DFT results

Sc2HfN (P3m1), (0001) surface
functional: r²SCAN
surface energy: 1.3 J/m²

PbBiCuO2Te (No. 129), orbitals: Bi Cu O Pb Te
functional: r2SCAN+rVV10
share of Bi p at the bottom of a free layer's empty states: 35 %
share of Cu s at the bottom of a free layer's empty states: 23 %
share of Cu d at the bottom of a free layer's empty states: 7 %
share of O s at the bottom of a free layer's empty states: 9 %
share of O p at the bottom of a free layer's empty states: 2 %
share of Pb s at the bottom of a free layer's empty states: 0.00 %